PBE+U gives Gd3LaB24 (space group P4/mmm) an average volume per atom of 10 Å³ per atom. PBE predicts that ScGaN2 (space group P4/mmm) has an elastic constant C44 of 152.6 GPa.